DFT results

Sr2Mo2CP2 [C2/m] / PBEsol+DMFT / largest lasting moment of a d shell in the paramagnet: 0.258 μB / largest instantaneous moment of a d shell: 1.758 μB / mass enhancement of the quasiparticles: 1.198
TiMo2TaSi4 (titanium molybdenum tantalum silicide) [Pmm2] / PBEsol+DMFT / largest lasting moment of a d shell in the paramagnet: 0.087 μB / largest instantaneous moment of a d shell: 1.725 μB / mass enhancement of the quasiparticles: 1.085
intermetallic FeIr4In3 [P4/mmm] / PBEsol+DMFT / largest lasting moment of a d shell in the paramagnet: 2.901 μB / largest instantaneous moment of a d shell: 3.040 μB
intermetallic YZr2Co2 [I4/mmm] / PBEsol+DMFT / largest lasting moment of a d shell in the paramagnet: 0.063 μB / largest instantaneous moment of a d shell: 1.447 μB / mass enhancement of the quasiparticles: 1.129
TiSn2S6 (titanium tin sulfide) [P-31m] / PBEsol+DMFT / largest lasting moment of a d shell in the paramagnet: 0.014 μB / largest instantaneous moment of a d shell: 1.383 μB
CoNi4Al5 [P3m1], -3.6% biaxial strain in the (0001) plane / PBEsol+DMFT / largest lasting moment of a d shell in the paramagnet: 0.483 μB / largest instantaneous moment of a d shell: 1.488 μB / mass enhancement of the quasiparticles: 1.554
PtAu2Ni4 [Cmmm] / PBEsol+DMFT / largest lasting moment of a d shell in the paramagnet: 0.427 μB / largest instantaneous moment of a d shell: 1.042 μB / mass enhancement of the quasiparticles: 2.227
intermetallic Ni4Ag5 [I4/mmm], at the lattice parameters of Ni4Cu5 / PBEsol+DMFT / largest lasting moment of a d shell in the paramagnet: 0.169 μB / largest instantaneous moment of a d shell: 0.949 μB / mass enhancement of the quasiparticles: 1.721
intermetallic MnCo8 [I4/mmm] / PBEsol+DMFT / largest lasting moment of a d shell in the paramagnet: 3.112 μB / largest instantaneous moment of a d shell: 3.412 μB
Ni8Al2P (nickel aluminum phosphide) [Immm], +1.2% [100] uniaxial strain / PBEsol+DMFT / largest lasting moment of a d shell in the paramagnet: 0.106 μB / largest instantaneous moment of a d shell: 1.006 μB / mass enhancement of the quasiparticles: 1.428
RuCoNi2Si8 (ruthenium cobalt nickel silicide) [R-3m], at 6 GPa / PBEsol+DMFT / largest lasting moment of a d shell in the paramagnet: 0.049 μB / largest instantaneous moment of a d shell: 1.330 μB / mass enhancement of the quasiparticles: 1.052
intermetallic Ni7Li3 [C2/m] / PBEsol+DMFT / largest lasting moment of a d shell in the paramagnet: 0.274 μB / largest instantaneous moment of a d shell: 1.005 μB / mass enhancement of the quasiparticles: 2.152
Fe3CoS6 (iron cobalt sulfide) [R-3] / PBEsol+DMFT / largest lasting moment of a d shell in the paramagnet: 0.669 μB / largest instantaneous moment of a d shell: 1.732 μB / mass enhancement of the quasiparticles: 1.638
intermetallic Ta2TiWCo8 [P-4m2], at 6 GPa / PBEsol+DMFT / largest lasting moment of a d shell in the paramagnet: 0.303 μB / largest instantaneous moment of a d shell: 1.614 μB / mass enhancement of the quasiparticles: 1.412
intermetallic CrPt4Ni3 [I4/mmm], -3.6% [001] uniaxial strain / PBEsol+DMFT / largest lasting moment of a d shell in the paramagnet: 2.600 μB / largest instantaneous moment of a d shell: 3.081 μB
intermetallic TiRu2Ni [P4/mmm] / PBEsol+DMFT / largest lasting moment of a d shell in the paramagnet: 0.141 μB / largest instantaneous moment of a d shell: 1.575 μB / mass enhancement of the quasiparticles: 1.230
F2NiO6Te2 [P-3], at the lattice parameters of PtTe2O6F2 / PBEsol+DMFT / largest lasting moment of a d shell in the paramagnet: 1.869 μB / largest instantaneous moment of a d shell: 1.912 μB
Br2ClTi [Amm2], at the lattice parameters of ZrBr2Cl / PBEsol+DMFT / largest lasting moment of a d shell in the paramagnet: 0.794 μB / largest instantaneous moment of a d shell: 1.486 μB
Mn2C (manganese carbide) [I4/mcm], at the lattice parameters of Mn2B / PBEsol+DMFT / largest lasting moment of a d shell in the paramagnet: 0.725 μB / largest instantaneous moment of a d shell: 2.088 μB / mass enhancement of the quasiparticles: 1.858
NbRuIr2 [P4/mmm] / PBEsol+DMFT / largest lasting moment of a d shell in the paramagnet: 0.130 μB / largest instantaneous moment of a d shell: 1.695 μB / mass enhancement of the quasiparticles: 1.091
intermetallic Co2AgCu3 [P4/mmm] / PBEsol+DMFT / largest lasting moment of a d shell in the paramagnet: 1.408 μB / largest instantaneous moment of a d shell: 1.768 μB / mass enhancement of the quasiparticles: 5.619
Zr2FeIr2CoAl2 [P-4m2], +1.5% uniaxial strain along [001], other dimensions held / PBEsol+DMFT / largest lasting moment of a d shell in the paramagnet: 0.636 μB / largest instantaneous moment of a d shell: 1.714 μB / mass enhancement of the quasiparticles: 1.923
Al2CoCuPt2Ti2 [P-4m2] / PBEsol+DMFT (remark: not the ground state) / largest lasting moment of a d shell in the paramagnet: 1.324 μB / largest instantaneous moment of a d shell: 1.694 μB
Hf3VS8 [R-3m] / PBEsol+DMFT / largest lasting moment of a d shell in the paramagnet: 0.999 μB / largest instantaneous moment of a d shell: 1.896 μB / mass enhancement of the quasiparticles: 1.827